Computed values

compound & symmetry & case & functional & substitutional energy [eV] \\
\hline
FeV$_{3}$ & Pm$\bar{3}$n & Co substituting for Fe (Co$_{\mathrm{Fe}}$), 1 in every 8 substituted & HSE06 & -0.97 \\